Computed values

[GGA-PBEsol] wurtzite Al0.67Sc0.33N with Y on 8.33% of the cation sites, (0001) film at -1% biaxial strain, one quasi-random Al28Sc16Y4N48 cell, uniform polarization reversal through the layered hexagonal structure (remark: the same calculation in r2SCAN+rVV10 missed its lab check; real films switch at far lower fields): intrinsic coercive field from the path's steepest slope (forward) = 22.3 MV/cm, intrinsic coercive field from the path's steepest slope (backward) = 22.4 MV/cm